{"compound": "Co2AlSi", "space_group": "P4/mmm", "system": "(110) surface, 15.2 Å film", "method": "r²SCAN", "surface formation energy [J/m²]": 2.06}
{"compound": "Y4N2STe2", "space_group": "C2/m", "system": "(010) face, 7.9 Å film", "method": "vdW-DF-cx", "remark": "doubtful: it includes the strain energy of another functional's geometry", "surface formation energy [J/m²]": 1.17}
{"compound": "Al2SiS", "space_group": "I-42d", "system": "(110) surface, 3.9 Å film", "method": "GGA-PBEsol", "surface formation energy [J/m²]": 0.63}
{"compound": "BaCo2Ge2", "space_group": "I4/mmm", "system": "(100) face, 7.9 Å film", "method": "GGA-PBEsol", "surface formation energy [J/m²]": 1.09}
{"compound": "CoCu3Al5", "space_group": "I-4m2", "system": "(100) face, 6.0 Å film", "method": "GGA-PBEsol", "surface formation energy [J/m²]": 1.07}
{"compound": "MnNi5", "space_group": "Cmmm", "system": "(010) face, 15.7 Å film", "method": "r²SCAN", "remark": "doubtful", "surface formation energy [J/m²]": 2.53}
{"compound": "TiMn2Ga3", "space_group": "Cmmm", "system": "(100) surface, 5.7 Å film", "method": "GGA-PBEsol", "remark": "doubtful", "surface formation energy [J/m²]": 1.60}
{"compound": "BaSrTe2", "space_group": "P4/mmm", "system": "(110) surface, 17.0 Å film", "method": "r²SCAN", "surface formation energy [J/m²]": 0.29}
{"compound": "CsLiZrF6", "space_group": "P312", "system": "(11-20) face, 8.2 Å film", "method": "LDA", "remark": "doubtful: it includes the strain energy of another functional's geometry", "surface formation energy [J/m²]": 0.74}
{"compound": "Nb2RuAl3", "space_group": "P63/mmc", "system": "(10-10) surface, 4.5 Å film", "method": "HSE", "remark": "doubtful: it includes the strain energy of another functional's geometry", "surface formation energy [J/m²]": 1.93}
{"compound": "monoclinic yttria", "system": "(001) face, 14.0 Å film", "method": "HSE", "surface formation energy [J/m²]": 2.37, "measured": "Y2O3 (monoclinic, C2/m): mean surface energy 2.78 J/m² (surface enthalpy)"}
{"compound": "Au5Ag4", "space_group": "I4/mmm", "system": "(100) face, 8.6 Å film", "method": "r²SCAN", "surface formation energy [J/m²]": 1.14}
{"compound": "Sc2Zn2Sn", "space_group": "P4/mbm", "system": "(100) face, 13.6 Å film", "method": "LDA", "remark": "doubtful: it includes the strain energy of another functional's geometry", "surface formation energy [J/m²]": 1.46}
{"compound": "RuIrCuAl", "space_group": "P4mm", "system": "(110) face, 10.1 Å film", "method": "HISS+SOC", "remark": "doubtful: it includes the strain energy of another functional's geometry", "surface formation energy [J/m²]": 2.34}
{"compound": "Co2NiCu", "space_group": "I-4m2", "system": "(100) face, 3.5 Å film", "method": "GGA-PBEsol", "surface formation energy [J/m²]": 2.46}
{"compound": "CsTiSeS2", "space_group": "P-1", "system": "(100) face, 5.4 Å film", "method": "r²SCAN", "surface formation energy [J/m²]": 0.24}
{"compound": "La3PdZn", "space_group": "C2/m", "system": "(110) face, 10.4 Å film", "method": "HSE", "remark": "doubtful: it includes the strain energy of another functional's geometry", "surface formation energy [J/m²]": 0.91}
{"compound": "LaRuIrGa2", "space_group": "I-4m2", "system": "(100) face, 6.5 Å film", "method": "vdW-DF-cx", "remark": "doubtful: it includes the strain energy of another functional's geometry", "surface formation energy [J/m²]": 2.00}
{"compound": "FePd2Au", "space_group": "P4/mmm", "system": "(110) face, 5.9 Å film", "method": "PET-OMat-S (machine-learned potential)", "surface formation energy [J/m²]": 1.42}
{"compound": "BaMg2AgZn", "space_group": "I4mm", "system": "(100) face, 4.6 Å film", "method": "r²SCAN", "surface formation energy [J/m²]": 0.68}
{"compound": "AlBiO4", "space_group": "Cmmm", "system": "(100) surface, 13.0 Å film", "method": "rev-vdW-DF2", "remark": "doubtful: it includes the strain energy of another functional's geometry", "surface formation energy [J/m²]": 1.50}
{"compound": "WCo3Al2", "space_group": "P4/mmm", "system": "(110) face, 7.7 Å film", "method": "optPBE-vdW", "remark": "doubtful: it includes the strain energy of another functional's geometry", "surface formation energy [J/m²]": 2.55}
{"compound": "YHfCu4", "space_group": "P4/mmm", "system": "(101) face, 9.3 Å film", "method": "AM05", "remark": "doubtful: it includes the strain energy of another functional's geometry", "surface formation energy [J/m²]": 2.12}
{"compound": "Sr2Pd2Ag", "space_group": "P4/mbm", "system": "(100) face, 14.8 Å film", "method": "HSE", "remark": "doubtful: it includes the strain energy of another functional's geometry", "surface formation energy [J/m²]": 0.67}
{"compound": "NbCoSi", "space_group": "P4/nmm", "system": "(001) face, 6.2 Å film", "method": "r²SCAN", "surface formation energy [J/m²]": 2.48}
{"compound": "Ga4NP2Sb", "space_group": "P3m1", "system": "(11-20) face, 5.7 Å film", "method": "BLYP", "remark": "doubtful: it includes the strain energy of another functional's geometry", "surface formation energy [J/m²]": 0.13}
{"compound": "TiRhCoZn", "space_group": "F-43m", "system": "(110) face, 6.2 Å film", "method": "HISS", "remark": "doubtful: it includes the strain energy of another functional's geometry", "surface formation energy [J/m²]": 2.63}
{"compound": "HgP2", "space_group": "P63/mmc", "system": "(11-20) face, 6.6 Å film", "method": "r²SCAN", "remark": "doubtful: it includes the strain energy of another functional's geometry", "surface formation energy [J/m²]": 0.53}
{"compound": "WMo6", "space_group": "I4/mmm", "system": "(101) surface, 9.3 Å film", "method": "GGA-PBEsol", "surface formation energy [J/m²]": 3.61}
{"compound": "titanium monoselenide", "space_group": "P-6m2", "system": "(11-20) face, 8.4 Å film", "method": "r2SCAN+SOC", "remark": "doubtful: it includes the strain energy of another functional's geometry", "surface formation energy [J/m²]": 1.26}
{"compound": "FeRhS4", "space_group": "P21/c", "system": "(010) face, 11.0 Å film", "method": "GGA-PBEsol", "surface formation energy [J/m²]": 0.80}
{"compound": "gadolinium niobate", "space_group": "P2/c", "system": "(001) face, 10.6 Å film", "method": "GGA-PBEsol", "surface formation energy [J/m²]": 0.98}